Simulation summary

At the PBEsol level, a (001) slab of orthorhombic CaCl2 in Pnnm (d_slab = 6.2 Å) shows a surface energy of 0.46 J/m².